Simulation summary

1. low-cristobalite SiO2(101) carrying 4.9 single (Q³) SiOH groups per 100 Å², reaction O-BCl2* + H2 → O-BHCl* + HCl (co-reactant's ligand exchange; following O-H* + BCl3 → O-BCl2* + HCl; the grafted B is bonded to one O of the surface), periodic cell with a 1.63 nm² cross section: rev-vdW-DF2//r²SCAN+rVV10 (remark: not checked against measurements) adsorption energy before reaction (negative if bound) -0.08 eV, reaction energy (from the separated reactants to the separated products) 0.68 eV, reaction energy (from the separated reactants to the adsorbed products, before desorption) 0.28 eV, desorption energy of the gaseous product 0.39 eV
2. hydroxylated monoclinic HfO2(-111), with 2.3 terminal OH, 2.3 bridging OH and 2.3 H2O per nm², Si atom (in C4H12NSi; bonded to 2 H and N, and to O of the surface) of the adsorbed product of the step O-H* + SiH2(NEt2)2 → O-SiH2(NEt2)* + HNEt2, coverage 0.76 per nm²: HSE06 ΔSCF on r²SCAN+rVV10 geometries (remark: its lab check passed, but had no case like this; the product may have lower forms) core-level Si 2p3/2 binding energy (from the vacuum level of the adsorbate-free surface, calibrated to one measured line) 105.94 eV
3. Ru(CH2CHCH2)2(cod) adsorbed on Ru(0001) precovered with 10.1 H per nm², 1.59 nm² cell, cod: 1,5-cyclooctadiene: optB88-vdW//rev-vdW-DF2 (remark: the same calculation in rev-vdW-DF2 missed its lab check on clean surfaces; it may split as it lands; the search may have missed a lower arrangement of the layer) change in adsorption energy from the clean surface (positive if weaker) 0.13 eV